When PaKRb2Se4 (space group No. 10) is calculated with r²SCAN+rVV10, the nearest neighbours (Pa–Se) is 2.69 Å, the nearest neighbours (K–Se) is 3.21 Å and the nearest neighbours (Rb–Se) is 3.32 Å.